crystal	functional	power conversion efficiency [%]
Cd in 700 nm of Ga15In21N36, doped to 1e17 cm⁻³	VASP (PBE+U)	23.4